Simulation summary

Compound; Space group; Functional; Remark; Largest site-resolved magnetic moment [μB]; Saturation magnetisation μ_0M_s [T]; E(lowest non-FM order) − E(FM) [meV per magnetic atom]
cesium iron oxide (Cs3FeO4); P212121; r2SCAN+U; the magnetic order is undecided; 2.35; 0.20; 0.0